Computed values

With rVV10, we obtain for CuNCO in Cm a heat of formation of -0.3 eV/atom.

Calculations on PdTa3Si3 in C2/m with TM (remark: doubtful: it includes the strain energy of another functional's geometry) yield a heat of formation of -0.6 eV/atom.

With r2SCAN, we obtain for Al5Ni2Co2W in R3m (remark: doubtful: it includes the strain energy of another functional's geometry) a heat of formation of -0.3 eV/atom.

With r2SCAN, we obtain for Fe3MnN4 in Pc (remark: doubtful) a heat of formation of -0.1 eV/atom.

Calculations on TaW2HfC4 in C2/m with RPA@r2SCAN yield a heat of formation of -0.4 eV/atom.

With PBEsol, we obtain for Cu4Ca4TeSSe4 in P-1 a heat of formation of -1.1 eV/atom.

Calculations on C2HCl5 in P21/c with rVV10 yield a heat of formation of -0.3 eV/atom.

Calculations on AlIrO4 in I41md with optB88-vdW (remark: doubtful: it includes the strain energy of another functional's geometry) yield a heat of formation of -2.1 eV/atom.

Calculations on Ga6N2P3As in Cm with PET-OMat-S (machine-learned potential) yield a heat of formation of -0.3 eV/atom.

With r2SCAN+rVV10, we obtain for SnFeLaSrO6 in Pc (remark: not the ground state) a heat of formation of -2.7 eV/atom.

Calculations on AlHg2AgS4 in I-42m with PBEsol yield a heat of formation of -0.5 eV/atom.

With r2SCAN, we obtain for PtNi3Nb4Si8 in I-42m a heat of formation of -0.6 eV/atom.

Calculations on Ga4B3Sb7 in R3 with r2SCAN yield a heat of formation of 0.1 eV/atom.

Calculations on BaAs in P63/mmc with RPA@r2SCAN yield a heat of formation of -1.1 eV/atom.

Calculations on Ag5Co6Ta in Cmmm with PET-OMat-S (machine-learned potential) yield a heat of formation of 0.4 eV/atom.

With r2SCAN+D3(BJ), we obtain for diphosphorus trisulfide in P21/c a heat of formation of -0.3 eV/atom. Measurements on P2S3 (phase not stated) find a formation enthalpy of -19.2 kcal/mol (298 K).